compound, symmetry, case, theory, mean transverse strain [%]
tetragonal NaLaTi2O6, "I-42m, No. 121", -1.5% uniaxial strain along [001], PBEsol, 0.462
Cu2NiO3, P42/mmc, -1.2% uniaxial strain along [110], PBE, 0.505